Simulation summary

formula, system, method, remark, result
zinc-blende GeSi, "hydrogen interstitial, an ordered alloy, net spin 0 μB at charge +1 and 1 μB at charge 0, in a metastable form at charge 0", DD-r2SCAN, one charge is never the lowest (negative U); such values missed their lab check, "Franck–Condon energy E_FC in final charge state +1, from the ground-state geometry of initial charge state 0 0.07 eV; Huang–Rhys factor S for relaxation in charge state +1 from the geometry of charge state 0 2.9; 1D effective phonon energy ħΩ, charge +1, +1/0 CCD 24 meV; Franck–Condon energy E_FC in final charge state 0, from the ground-state geometry of initial charge state +1 0.06 eV; Huang–Rhys factor S for relaxation in charge state 0 from the geometry of charge state +1 2.8; 1D effective phonon energy ħΩ, charge 0, +1/0 CCD 22 meV"
an O vacancy in amorphous In-Ga oxide (In:Ga = 1:2), "180-atom sample no. 2, Fermi level at the conduction band minimum, against ½O2", HSE06, a learned potential made the glass; not checked against measurements; corrected for the glass's own relaxation, "E_f + E_m (lowest formation energy, long-range migration barrier), q = +2 4.11 eV"